DFT results

formula & method & remark & result \\
\hline
elementary step SiH$_{3}$CH$_{3}$* → CH$_{3}$* + SiH$_{3}$* on NiSi(111) with mixed Ni/Si termination & rev-vdW-DF2 & - & C-Si distance in the transition state (breaking bond) 2.21 Å; magnitude of the transition state's imaginary frequency (rigid slab) 376 cm-1; net Bader charge on the adsorbate in the transition state -0.18 e; zero-point correction to the forward barrier -0.03 eV \\
SiH$_{2}$CH$_{3}$_ads → CH$_{3}$_ads + SiH$_{2}$_ads step on the Ru/Si-terminated surface of CsCl-type RuSi(110) & rev-vdW-DF2 & - & C-Si distance in the transition state (breaking bond) 2.36 Å; magnitude of the transition state's imaginary frequency (rigid slab) 147 cm-1; net Bader charge on the adsorbate in the transition state -0.11 e; zero-point correction to the forward barrier -0.05 eV \\
the reaction SiF3CH3* → CH3* + SiF3* on Si-terminated TaSi2(10-12) & rev-vdW-DF2 & - & C-Si distance in the transition state (breaking bond) 2.04 Å; magnitude of the transition state's imaginary frequency (rigid slab) 110 cm-1; net Bader charge on the adsorbate in the transition state -0.48 e; zero-point correction to the forward barrier -0.04 eV \\
SiH$_{3}$CH$_{3}$* → CH$_{3}$* + SiH$_{3}$* step on the Ni-terminated (100) facet of δ-Ni$_{2}$Si, indexed with b < a < c & rev-vdW-DF2 & it probably has a faster way to split; an earlier saddle may be higher & C-Si distance in the transition state (breaking bond) 3.36 Å; magnitude of the transition state's imaginary frequency (rigid slab) 29 cm-1; net Bader charge on the adsorbate in the transition state -0.14 e; zero-point correction to the forward barrier -0.06 eV \\
splitting of Si(CH3)2* into co-products SiCH3* and CH3* on the (0001) face of cobalt & rev-vdW-DF2 & - & C-Si distance in the transition state (breaking bond) 2.36 Å; magnitude of the transition state's imaginary frequency (rigid slab) 157 cm-1; net Bader charge on the adsorbate in the transition state 0.28 e; zero-point correction to the forward barrier -0.03 eV \\
dissociation of adsorbed SiH$_{3}$CH$_{2}$CHCH$_{2}$ into adsorbed CH$_{2}$CHCH$_{2}$ and SiH$_{3}$ on the Si-terminated CoSi$_{2}$(111) surface & rev-vdW-DF2 & - & C-Si distance in the transition state (breaking bond) 2.38 Å; magnitude of the transition state's imaginary frequency (rigid slab) 219 cm-1; net Bader charge on the adsorbate in the transition state -0.74 e; zero-point correction to the forward barrier -0.06 eV \\
the reaction SiClCH2CHCH2* → CH2CHCH2* + SiCl* on Si-terminated NiSi2(111) & rev-vdW-DF2 & - & C-Si distance in the transition state (breaking bond) 2.40 Å; magnitude of the transition state's imaginary frequency (rigid slab) 86 cm-1; net Bader charge on the adsorbate in the transition state -0.47 e; zero-point correction to the forward barrier -0.03 eV \\
the reaction SiFCH3* → CH3* + SiF* on Si-terminated C54-TiSi2(111) & rev-vdW-DF2 & the surface itself rearranges & C-Si distance in the transition state (breaking bond) 2.25 Å; magnitude of the transition state's imaginary frequency (rigid slab) 209 cm-1; net Bader charge on the adsorbate in the transition state -0.44 e; zero-point correction to the forward barrier -0.03 eV \\
splitting of SiCl$_{2}$CH$_{3}$* into co-products CH$_{3}$* and SiCl$_{2}$* on the (110) face of molybdenum & rev-vdW-DF2 & the barrier may be far too high, as the path may not begin at the reactant's lowest pose; further bonds break past the saddle & C-Si distance in the transition state (breaking bond) 2.47 Å; magnitude of the transition state's imaginary frequency (rigid slab) 185 cm-1; net Bader charge on the adsorbate in the transition state -0.71 e; zero-point correction to the forward barrier -0.08 eV \\
SiC(ads) → C(ads) + Si(ads) on IrAl(110) with Al/Ir termination & rev-vdW-DF2 & - & C-Si distance in the transition state (breaking bond) 2.55 Å; magnitude of the transition state's imaginary frequency (rigid slab) 102 cm-1; net Bader charge on the adsorbate in the transition state -0.94 e; zero-point correction to the forward barrier -0.03 eV \\
the reaction cyclo[C(CH2CH3)(SiCl)CHCHCHCH]* → (EtCp)* + SiCl* on Si-terminated IrSi(011) (axes b < a < c) & rev-vdW-DF2 & - & C-Si distance in the transition state (breaking bond) 2.38 Å; magnitude of the transition state's imaginary frequency (rigid slab) 59 cm-1; net Bader charge on the adsorbate in the transition state -0.47 e; zero-point correction to the forward barrier -0.03 eV \\
SiH$_{3}$CH$_{3}$(a) → CH$_{3}$(a) + SiH$_{3}$(a) at the Si-terminated MoSi$_{2}$(112) surface, tetragonal polymorph & rev-vdW-DF2 & the surface itself rearranges & C-Si distance in the transition state (breaking bond) 2.22 Å; magnitude of the transition state's imaginary frequency (rigid slab) 236 cm-1; net Bader charge on the adsorbate in the transition state -0.16 e; zero-point correction to the forward barrier -0.04 eV \\
reaction cyclo[C(CH3)(SiH2)CHCHCHCH]* → (MeCp)* + SiH2* on Sc/Si-terminated ScSi(010) (axes c < a < b) & rev-vdW-DF2 & - & C-Si distance in the transition state (breaking bond) 2.48 Å; magnitude of the transition state's imaginary frequency (rigid slab) 183 cm-1; net Bader charge on the adsorbate in the transition state -1.03 e; zero-point correction to the forward barrier -0.04 eV \\
C–Si bond scission of adsorbed SiC to C* and Si* on Rh(211) & rev-vdW-DF2 & - & C-Si distance in the transition state (breaking bond) 2.23 Å; magnitude of the transition state's imaginary frequency (rigid slab) 21 cm-1; net Bader charge on the adsorbate in the transition state 0.13 e; zero-point correction to the forward barrier -0.04 eV \\
dissociation of adsorbed SiI$_{2}$CH$_{3}$ into adsorbed CH$_{3}$ and SiI$_{2}$ on the Si-terminated NbSi$_{2}$(10$\bar{1}$2) surface & rev-vdW-DF2 & - & C-Si distance in the transition state (breaking bond) 2.27 Å; magnitude of the transition state's imaginary frequency (rigid slab) 266 cm-1; net Bader charge on the adsorbate in the transition state -0.58 e; zero-point correction to the forward barrier -0.04 eV \\
the reaction SiF2CH3* → CH3* + SiF2* on Ir(111) & rev-vdW-DF2 & - & C-Si distance in the transition state (breaking bond) 2.01 Å; magnitude of the transition state's imaginary frequency (rigid slab) 121 cm-1; net Bader charge on the adsorbate in the transition state 0.47 e; zero-point correction to the forward barrier -0.04 eV \\
the reaction SiCl2CH3* → CH3* + SiCl2* on Si-terminated ZrSi2(021) (axes c < a < b) & rev-vdW-DF2 & - & C-Si distance in the transition state (breaking bond) 2.11 Å; magnitude of the transition state's imaginary frequency (rigid slab) 181 cm-1; net Bader charge on the adsorbate in the transition state -0.65 e; zero-point correction to the forward barrier -0.07 eV \\
the reaction SiCH3* → CH3* + Si* on Si-terminated tetragonal WSi2(112) & rev-vdW-DF2 & - & C-Si distance in the transition state (breaking bond) 2.09 Å; magnitude of the transition state's imaginary frequency (rigid slab) 165 cm-1; net Bader charge on the adsorbate in the transition state -0.10 e; zero-point correction to the forward barrier -0.06 eV \\
SiC(ads) → C(ads) + Si(ads) on RhAl(110) with Al/Rh termination & rev-vdW-DF2 & the saddle has no imaginary mode on a rigid slab & C-Si distance in the transition state (breaking bond) 2.85 Å; net Bader charge on the adsorbate in the transition state -1.19 e; zero-point correction to the forward barrier -0.02 eV \\
SiICH$_{3}$* → CH$_{3}$* + SiI* over the Si-terminated (011) facet of PtSi (b < a < c) & rev-vdW-DF2 & - & C-Si distance in the transition state (breaking bond) 2.19 Å; magnitude of the transition state's imaginary frequency (rigid slab) 262 cm-1; net Bader charge on the adsorbate in the transition state 0.05 e; zero-point correction to the forward barrier -0.05 eV \\
SiCl$_{2}$CH$_{3}$* → CH$_{3}$* + SiCl$_{2}$* on the Si-terminated TiSi(210) surface (b < c < a) & rev-vdW-DF2 & - & C-Si distance in the transition state (breaking bond) 3.02 Å; magnitude of the transition state's imaginary frequency (rigid slab) 90 cm-1; net Bader charge on the adsorbate in the transition state -0.83 e; zero-point correction to the forward barrier -0.07 eV \\
splitting of Si(CH$_{3}$)$_{2}$(CHCH$_{2}$)* into co-products Si(CH$_{3}$)$_{2}$* and CH$_{2}$CH* on the (111) face of copper & rev-vdW-DF2 & - & C-Si distance in the transition state (breaking bond) 3.66 Å; magnitude of the transition state's imaginary frequency (rigid slab) 58 cm-1; net Bader charge on the adsorbate in the transition state -0.19 e; zero-point correction to the forward barrier -0.08 eV \\